According to r²SCAN+U+rVV10, RbBiNiCl6 (space group P312) has an electron effective mass m* of 16.00 m_0.

At the DFT-r2SCAN level, BaZr(BO3)2 (space group R-3, no. 148) shows an electron effective mass m* of 1.50 m_0.

At the DFT-r2SCAN level, GdAu2O4 (space group C2/c) shows an electron effective mass m* of 4.10 m_0.

According to r²SCAN+rVV10, C10H4N2S6 (space group P-1, no. 2) has an electron effective mass m* of 9.70 m_0.

According to r²SCAN+rVV10, Pb4Te3I2 (space group C2/m) has an electron effective mass m* of 0.30 m_0.

According to r²SCAN+rVV10, RbNaAl2Cl8 (space group R-3) has an electron effective mass m* of 0.43 m_0.

According to r²SCAN+U, the chromium vanadium oxide CrVO3 (space group P1, no. 1) has an electron effective mass m* of 22.00 m_0.

According to r²SCAN+rVV10, the francium sodium aluminum phosphide Fr2NaAlP2 (space group Ibam, no. 72) has an electron effective mass m* of 0.19 m_0.

At the r²SCAN+rVV10 level, the cesium rhodium telluride CsRhTe2 (space group R-3m, no. 166) shows an electron effective mass m* of 0.27 m_0.

According to DFT-r2SCAN, the lanthanum zirconium oxide La2Zr2O7 (space group C2/m, no. 12) has an electron effective mass m* of 0.56 m_0.

At the r²SCAN+rVV10 level, C14H10O4S2 (space group C2/c) shows an electron effective mass m* of 3.50 m_0.

At the r²SCAN+rVV10 level, the calcium magnesium indium chloride CaMgIn2Cl6 (space group R-3, no. 148) shows an electron effective mass m* of 0.65 m_0.

At the DFT-r2SCAN level, BaS4O13 (space group C2/c) shows an electron effective mass m* of 0.88 m_0.

According to DFT-r2SCAN, intermetallic Nb2FePtSn2 (space group I-42d, no. 122) has an electron effective mass m* of 0.32 m_0.

According to DFT-r2SCAN, ErYCu2O4 (space group P-3m1) has an electron effective mass m* of 0.81 m_0.

At the r²SCAN+U level, YAcFe2O6 (space group Cm) shows an electron effective mass m* of 11.00 m_0.

According to DFT-r2SCAN, MgPaSbO6 (space group P-31c, no. 163) has an electron effective mass m* of 7.30 m_0.

According to DFT-r2SCAN, Li6Zr6HCl18 (space group P1, no. 1) has an electron effective mass m* of 24.00 m_0.

At the DFT-r2SCAN level, monoclinic Li2SnO3 (space group C2/c, no. 15) shows an electron effective mass m* of 0.46 m_0.

At the r²SCAN+U level, the thallium nickel titanium oxide Tl2NiTiO6 (space group C2/m, no. 12) shows an electron effective mass m* of 0.36 m_0.

According to r²SCAN+rVV10, the rubidium lead protactinium sulfide RbPbPaS4 (space group Imma, no. 74) has an electron effective mass m* of 5.60 m_0.

According to DFT-r2SCAN, Ra2CmOsO6 (space group Fm-3m, no. 225) has an electron effective mass m* of 0.50 m_0.

According to r²SCAN+rVV10, the cesium cerium neptunium selenide Cs2CeNp2Se6 (space group C2/m, no. 12) has an electron effective mass m* of 1.90 m_0.

According to r²SCAN+U+rVV10, RbFe2SnBr8 (space group P1) has an electron effective mass m* of 22.00 m_0.